a-InGaZnO (In:Ga:Zn = 1:3:2), O atom (neighbours Zn at 1.87 Å (which has 4 O), Zn at 1.97 Å (4 O), In at 2.03 Å (5 O); 3.18 Å from the defect) at an O vacancy (charge +2; the missing O was bonded to 2 In and 2 Zn; nearest metals In at 2.0 Å, In at 2.2 Å, Zn at 2.7 Å, Zn at 3.2 Å and Zn at 3.7 Å) by HSE06 ΔSCF on r2SCAN geometries (remark: not checked against measurements; a learned potential made the glass; without the cell's charged background, about 0.2 eV higher per unit of positive charge) → O 1s core-level shift (CLS) from the mean O binding energy in the pristine film -0.68 eV
Al$_2$O$_3$ on InGaZn$_4$O$_7$ (both amorphous), O atom (bonded to 1 H at 0.97 Å and 2 Al at 1.87 to 1.88 Å; bonded to the added H; 2.7 Å into the amorphous Al2O3 from the interface) at an O vacancy with added 2 H (charge +4; 1.6 Å into the amorphous Al2O3 from the interface) in a stack by r2SCAN ΔSCF on HSE06 geometries (remark: atoms' shifts narrowly missed their lab check; one small model of the interface; includes a wider rearrangement of the stack; atoms move off their sites; the passivant doesn't stay bonded at the defect) → O 1s chemical shift relative to the same atom in the absence of the defect 2.91 eV
Si0.5Ge0.5(100)-(2×1), with one H on each dimer atom, O atom (in C2H2F3O2; bonded to H and C) of reacted CF3COOH (turned into C2H2F3O2 (with H from the slab, on Si)), coverage 0.82 per nm² by r2SCAN ΔSCF on r2SCAN+rVV10 geometries (remark: not checked against measurements; one random arrangement of the alloy; other products may be lower) → BE(O 1s) − BE(O 1s of O bonded to H and C in gaseous CF$_3$COOH) -3.33 eV, initial-state part of the O 1s shift (relative to O bonded to H and C in gaseous CF3COOH) -1.33 eV, final-state (screening) part of the O 1s shift (relative to O bonded to H and C in gaseous CF3COOH) -2.00 eV
(010)-oriented monoclinic HfO$_2$ between two (001)-oriented TiN electrodes, O atom (bonded to 3 Hf at 2.02 to 2.09 Å; 2.5 Å from the defect's centre; 4.3 Å into the monoclinic HfO2(010) from the electrode's outer plane) at interstitial O (2.1 Å into the monoclinic HfO2(010) from the electrode's outer plane) in a stack by PBEsol ΔSCF on r2SCAN geometries (remark: atoms' shifts narrowly missed their lab check; one small model of the interface; the stack has a lower, rebuilt form; includes a wider rearrangement of the stack; atoms move off their sites; the shift's zero is unsure by a few tenths of an eV) → ΔE$_B$(O 1s) with respect to the mean E$_B$ 3 to 5.5 Å from the metal in monoclinic HfO$_2$(010) without the defect -0.40 eV, initial-state binding-energy shift ΔE$_{init}$ of O 1s w.r.t. the site average in pristine m-HfO$_2$(010) at a distance of 3 to 5.5 Å from the metal -0.52 eV, O 1s ΔBE, final-state part (ref. mean line 3–5.5 Å from the metal in defect-free m-HfO$_2$(010)) 0.12 eV